Computed values

According to DLPNO-CCSD(T)/CBS//B3LYP-D4 plus ωB97M-V/SMD solvation, the aqueous cleavage of the Si-O bond of Si(OSiH3)(OH)2-OSiH3 (a cluster model of SiO2) by water (1 further explicit water, in pure water, associative path) (remark: this method missed its lab check) has a Gibbs energy of the reactant complex relative to the separated reactants (25 °C) of 15.5 kJ/mol, a Gibbs energy of the first transition state relative to the separated reactants (Si-O forms and 2 H transfers, 25 °C) of 123.1 kJ/mol, a Gibbs energy of the intermediate relative to the separated reactants (adduct, 25 °C) of 83.6 kJ/mol, a Gibbs energy of the second transition state relative to the separated reactants (Si-O breaks, 25 °C) of 84.2 kJ/mol and a Gibbs energy of the product complex relative to the separated reactants (25 °C) of 32.3 kJ/mol. According to PBE0-D3(BJ)/SMD//B3LYP-D4, the aqueous cleavage of the Si-P bond of Si(OH)3-PH2 (a cluster model of phosphorus-doped silicon) by OH⁻ (3 further explicit waters, etchant at 1 mol/L, associative path) (remark: this method missed its lab check) has a Gibbs energy of the reactant complex relative to the separated reactants (25 °C) of -16.0 kJ/mol, a Gibbs energy of the first transition state relative to the separated reactants (Si-O forms and H transfer, 25 °C) of 43.4 kJ/mol, a Gibbs energy of the first intermediate relative to the separated reactants (adduct, 25 °C) of 16.3 kJ/mol, a Gibbs energy of the second intermediate relative to the separated reactants (with the bond broken and a new group on the center, 25 °C) of -37.6 kJ/mol, a Gibbs energy of the third transition state relative to the separated reactants (H transfer, 25 °C) of -27.9 kJ/mol and a Gibbs energy of the product complex relative to the separated reactants (25 °C) of -80.1 kJ/mol. According to DLPNO-CCSD(T)/CBS//B3LYP-D4 plus ωB97M-V/SMD solvation, Si-C bond breaking by HF$_{2}$⁻ in the water-solvated Si(CH$_{3}$)(OH)$_{2}$-CH$_{3}$ cluster model of a low-permittivity organosilicate (3 further explicit waters, etchant at 1 mol/L, associative path) (remark: this method missed its lab check) has a Gibbs energy of the reactant complex relative to the separated reactants (25 °C) of 18.4 kJ/mol, a Gibbs energy of the first transition state relative to the separated reactants (Si-F forms, 25 °C) of 67.1 kJ/mol, a Gibbs energy of the intermediate relative to the separated reactants (adduct, 25 °C) of 63.8 kJ/mol, a Gibbs energy of the second transition state relative to the separated reactants (Si-C breaks and H transfer, 25 °C) of 156.1 kJ/mol and a Gibbs energy of the product complex relative to the separated reactants (25 °C) of -91.4 kJ/mol. According to PBE0-D3(BJ)/SMD//B3LYP-D4, the reaction in which HF, acting with H$_{3}$PO$_{4}$, splits the Si–O bond of Si(CH$_{3}$)$_{2}$(OH)–OSi(OH)$_{3}$ (a cluster model of a low-dielectric-constant organosilicate) in water (3 further explicit waters, etchant at 1 mol/L, its parts already together, associative path) (remark: this method missed its lab check) has a Gibbs energy of the reactant complex relative to the separated reactants (25 °C) of 4.9 kJ/mol, a Gibbs energy of the first transition state relative to the separated reactants (Si-F forms and 3 H transfers, 25 °C) of 78.7 kJ/mol, a Gibbs energy of the first intermediate relative to the separated reactants (adduct, 25 °C) of 53.2 kJ/mol, a Gibbs energy of the second intermediate relative to the separated reactants (adduct, 25 °C) of 70.4 kJ/mol and a Gibbs energy of the product complex relative to the separated reactants (25 °C) of -5.2 kJ/mol. At the PBE0-D3(BJ)/SMD//B3LYP-D4 level, the rupture of the Si–N bond of Si(NH$_{2}$)$_{2}$F-N(SiH$_{3}$)$_{2}$ (a molecular model of silicon nitride) by the OH⁻ anion together with the N(CH$_{3}$)$_{4}$⁺ cation in water (3 further explicit waters, etchant at 1 mol/L, its parts already together, associative path) (remark: this method missed its lab check) shows a Gibbs energy of the reactant complex relative to the separated reactants (25 °C) of 27.2 kJ/mol, a Gibbs energy of the first transition state relative to the separated reactants (Si-O forms and H transfer, 25 °C) of 45.4 kJ/mol, a Gibbs energy of the intermediate relative to the separated reactants (adduct, 25 °C) of -12.5 kJ/mol, a Gibbs energy of the second transition state relative to the separated reactants (Si-N breaks and H transfer, 25 °C) of 36.9 kJ/mol and a Gibbs energy of the product complex relative to the separated reactants (25 °C) of -34.4 kJ/mol. At the PBE0-D3(BJ)/SMD//B3LYP-D4 level, the oxidation of SiH(OH)$_{2}$-SiH$_{3}$ (a cluster analogue of silicon) at its Si-Si linkage by H$_{2}$O$_{2}$ plus HCl in aqueous media (3 further explicit waters, etchant at 1 mol/L, its parts already together, multistep oxidation) (remark: this method missed its lab check) shows a Gibbs energy of the reactant complex relative to the separated reactants (25 °C) of 2.6 kJ/mol, a Gibbs energy of the first transition state relative to the separated reactants (Si-O forms and 2 H transfers, 25 °C) of 52.7 kJ/mol, a Gibbs energy of the intermediate relative to the separated reactants (adduct, 25 °C) of 39.3 kJ/mol, a Gibbs energy of the second transition state relative to the separated reactants (Si-O forms, Si-Si breaks, O-O breaks and H transfer, 25 °C) of 75.2 kJ/mol and a Gibbs energy of the product complex relative to the separated reactants (25 °C) of -527.3 kJ/mol. At the PBE0-D3(BJ)/SMD//B3LYP-D4 level, the aqueous cleavage of the Si-Sb bond of SiH2(OH)-SbH2 (a cluster model of antimony-doped silicon) by HF with H3O⁺ (3 further explicit waters, etchant at 1 mol/L, its parts already together, associative path) (remark: this method missed its lab check) shows a Gibbs energy of the reactant complex relative to the separated reactants (25 °C) of 14.0 kJ/mol, a Gibbs energy of the first transition state relative to the separated reactants (Si-F forms and H transfer, 25 °C) of 71.0 kJ/mol, a Gibbs energy of the intermediate relative to the separated reactants (adduct, 25 °C) of 65.9 kJ/mol, a Gibbs energy of the second transition state relative to the separated reactants (Si-Sb breaks and H transfer, 25 °C) of 79.4 kJ/mol and a Gibbs energy of the product complex relative to the separated reactants (25 °C) of -56.6 kJ/mol. According to DLPNO-CCSD(T)/CBS//B3LYP-D4 plus ωB97M-V/SMD solvation, Si-Si bond cleavage in Si(OH)$_{3}$-SiH$_{2}$SiH$_{3}$ (a cluster model of silicon) by F⁻ in aqueous solution (3 further explicit waters, etchant at 1 mol/L, associative path) (remark: this method missed its lab check) has a Gibbs energy of the reactant complex relative to the separated reactants (25 °C) of 15.9 kJ/mol, a Gibbs energy of the first transition state relative to the separated reactants (Si-F forms, 25 °C) of 47.8 kJ/mol, a Gibbs energy of the first intermediate relative to the separated reactants (adduct, 25 °C) of 24.0 kJ/mol, a Gibbs energy of the second transition state relative to the separated reactants (Si-Si breaks, 25 °C) of 43.6 kJ/mol, a Gibbs energy of the second intermediate relative to the separated reactants (with the bond broken and a new group on the center, 25 °C) of 14.5 kJ/mol and a Gibbs energy of the third transition state relative to the separated reactants (H transfer, 25 °C) of 23.9 kJ/mol.